r²SCAN+rVV10 predicts that AlN (wurtzite), Gd content 16.7% of cation sites ((0001) film, biaxial strain ε = 0%, one Al40Gd8N48 quasirandom cell, no domain walls) (remark: not checked against measurements) has a piezoelectric tensor element e33 of 1.58 C/m2, a piezoelectric tensor element e31 of -0.69 C/m2, a piezoelectric tensor element e15 of -0.41 C/m2 and an e31,f piezoelectric coefficient of a substrate-clamped film of -1.29 C/m2.
HSE06 predicts that wurtzite Zn0.67Mg0.33O with Y on 8.33% of the cation sites and compensating vacancies on 4.17% of the cation sites (stress-free, one quasi-random Zn26Mg16Y4O48 cell, single domain) (remark: not checked against measurements) has a piezoelectric tensor element e33 of 1.40 C/m2, a piezoelectric tensor element e31 of -0.75 C/m2, a piezoelectric tensor element e15 of -0.54 C/m2 and an e31,f piezoelectric coefficient of a substrate-clamped film of -1.55 C/m2.
PBEsol gives HfO2:Fe (Pca2₁, 12.5% cation-site substitution, 3.12% of O sites vacant for charge balance) (no applied stress, random alloy modelled by one Hf28Fe4O62 SQS, single-domain, axis convention: 1 the longest axis, 3 parallel to P on the fluorite-referenced branch) (remark: not checked against measurements; the gap is narrow, which makes responses unsure) a piezoelectric tensor element e33 of -1.22 C/m2, a piezoelectric tensor element e31 of -1.54 C/m2, a piezoelectric tensor element e32 of -1.42 C/m2, a piezoelectric tensor element e15 of -0.14 C/m2 and a piezoelectric tensor element e24 of 0.47 C/m2.
HSE06 gives polar orthorhombic (Pca21) Hf0.5Zr0.5O2 with Cd on 9.38% of the cation sites and compensating vacancies on 4.69% of the O sites (stress-free, one quasi-random Zr15Hf14Cd3O61 cell, single domain, axis 1 the long one and 3 along the polarization as counted from fluorite) (remark: not checked against measurements; the polar phase is strongly distorted; a more distorted form of the stress-free polar phase is lower; functionals disagree widely) a piezoelectric tensor element e33 of -0.51 C/m2.
r2SCAN gives o-ZrO2 (Pca2₁, polar) ((101) film with εxx = εyy = +2% in the film plane, monodomain, index 1 for the long axis, index 3 for the polarization direction relative to fluorite) (remark: not checked against measurements) a piezoelectric tensor element e33 of -1.68 C/m2, a piezoelectric tensor element e31 of -2.99 C/m2, a piezoelectric tensor element e32 of -2.08 C/m2, a piezoelectric tensor element e15 of -0.39 C/m2 and a piezoelectric tensor element e24 of 0.78 C/m2.
r²SCAN+rVV10 gives Zn,O-codoped wurtzite Al0.75Sc0.25N with 8.33% of the cation sites occupied by Zn and 8.33% of the anion sites by O (0 GPa, Al32Sc12Zn4N44O4 quasirandom supercell, single configuration, one polar domain) (remark: not checked against measurements) a piezoelectric tensor element e33 of 2.34 C/m2, a piezoelectric tensor element e31 of -0.72 C/m2, a piezoelectric tensor element e15 of -0.28 C/m2 and an e31,f piezoelectric coefficient of a substrate-clamped film of -2.00 C/m2.
PBEsol predicts that Pca21-phase HfO2 with lanthanum on 6.25% of its cation sites, 1.56% of its O sites vacant to compensate and a further 3.12% vacant without compensation (no applied stress, random alloy modelled by one Hf30La2O61 SQS, single-domain, axis convention: 1 the longest axis, 3 parallel to P on the fluorite-referenced branch) (remark: not checked against measurements; the gap is narrow, which makes responses unsure) has a piezoelectric tensor element e33 of -1.56 C/m2, a piezoelectric tensor element e31 of -1.35 C/m2, a piezoelectric tensor element e32 of -1.38 C/m2, a piezoelectric tensor element e15 of -0.19 C/m2 and a piezoelectric tensor element e24 of 0.67 C/m2.
HSE06 gives La,Ga-codoped polar orthorhombic (Pca2_1) ZrO2 with La on 6.25% and Ga on 6.25% of the cation sites and compensating vacancies on 3.12% of the O sites (no applied stress, random alloy modelled by one Zr28La2Ga2O62 SQS, single-domain, axis convention: 1 the longest axis, 3 parallel to P on the fluorite-referenced branch) (remark: not checked against measurements; the polar phase is strongly distorted) a piezoelectric tensor element e33 of -0.86 C/m2, a piezoelectric tensor element e31 of -0.42 C/m2, a piezoelectric tensor element e32 of -1.71 C/m2, a piezoelectric tensor element e15 of -0.11 C/m2 and a piezoelectric tensor element e24 of 0.82 C/m2.
LDA gives wurtzite-type GaN with magnesium substituted on 12.5% and molybdenum on 4.17% of the cation sites (0 GPa, Ga40Mg6Mo2N48 quasirandom supercell, single configuration, one polar domain) (remark: not checked against measurements) a piezoelectric tensor element e33 of 1.05 C/m2, a piezoelectric tensor element e31 of -0.46 C/m2, a piezoelectric tensor element e15 of -0.28 C/m2 and an e31,f piezoelectric coefficient of a substrate-clamped film of -0.79 C/m2.
r²SCAN+rVV10 predicts that wurtzite AlN with Zn on 25% of the cation sites and Ta on 12.5% of the cation sites (stress-free, one quasi-random Al30Zn12Ta6N48 cell, single domain) (remark: not checked against measurements) has a piezoelectric tensor element e33 of 1.73 C/m2, a piezoelectric tensor element e31 of -0.48 C/m2, a piezoelectric tensor element e15 of -0.26 C/m2 and an e31,f piezoelectric coefficient of a substrate-clamped film of -1.17 C/m2.
r2SCAN predicts that GaN (wurtzite), Gd content 8.33% of cation sites ((0001) film, biaxial strain ε = +3%, one Ga44Gd4N48 quasirandom cell, no domain walls) (remark: not checked against measurements) has a piezoelectric tensor element e33 of 1.40 C/m2, a piezoelectric tensor element e31 of -0.19 C/m2, a piezoelectric tensor element e15 of -0.11 C/m2 and an e31,f piezoelectric coefficient of a substrate-clamped film of -0.63 C/m2.
r2SCAN gives HfO2:Nd (Pca2₁, 6.25% cation-site substitution, 1.56% of O sites vacant for charge balance) (no applied stress, random alloy modelled by one Hf30Nd2O63 SQS, single-domain, axis convention: 1 the longest axis, 3 parallel to P on the fluorite-referenced branch) (remark: not checked against measurements) a piezoelectric tensor element e33 of -1.37 C/m2, a piezoelectric tensor element e31 of -1.81 C/m2, a piezoelectric tensor element e32 of -1.52 C/m2, a piezoelectric tensor element e15 of -0.33 C/m2 and a piezoelectric tensor element e24 of 0.57 C/m2.
r2SCAN gives GaN (wurtzite), Y content 8.33% of cation sites ((0001) film, biaxial strain ε = 0%, one Ga44Y4N48 quasirandom cell, no domain walls) (remark: not checked against measurements) a piezoelectric tensor element e33 of 1.06 C/m2, a piezoelectric tensor element e31 of -0.48 C/m2, a piezoelectric tensor element e15 of -0.29 C/m2 and an e31,f piezoelectric coefficient of a substrate-clamped film of -0.82 C/m2.
r²SCAN+rVV10 gives anion-doped polar o-Hf0.5Zr0.5O2 with 3.12% of the anion sites occupied by N and 1.56% of the O sites vacant as charge compensation ((001)-oriented film, ε = +2% (biaxial), one Hf16Zr16O61N2 special quasirandom structure, monodomain, x1 along the long cell axis, x3 along P referenced to fluorite) (remark: not checked against measurements) a piezoelectric tensor element e33 of -1.77 C/m2, a piezoelectric tensor element e31 of -2.55 C/m2, a piezoelectric tensor element e32 of -1.73 C/m2, a piezoelectric tensor element e15 of -0.47 C/m2 and a piezoelectric tensor element e24 of 0.50 C/m2.
r²SCAN+rVV10 predicts that wurtzite-type AlN with strontium substituted on 4.17% and titanium on 4.17% of the cation sites (0 GPa, Al44Sr2Ti2N48 quasirandom supercell, single configuration, one polar domain) (remark: not checked against measurements) has a piezoelectric tensor element e33 of 1.63 C/m2, a piezoelectric tensor element e31 of -0.53 C/m2, a piezoelectric tensor element e15 of -0.34 C/m2 and an e31,f piezoelectric coefficient of a substrate-clamped film of -1.08 C/m2.
r²SCAN+rVV10 gives wurtzite Al0.67Sc0.33N with Ca on 4.17% of the cation sites and O on 4.17% of the anion sites (stress-free, one quasi-random Al30Sc16Ca2N46O2 cell, single domain) (remark: not checked against measurements) a piezoelectric tensor element e33 of 2.89 C/m2, a piezoelectric tensor element e31 of -0.80 C/m2, a piezoelectric tensor element e15 of -0.24 C/m2 and an e31,f piezoelectric coefficient of a substrate-clamped film of -2.89 C/m2.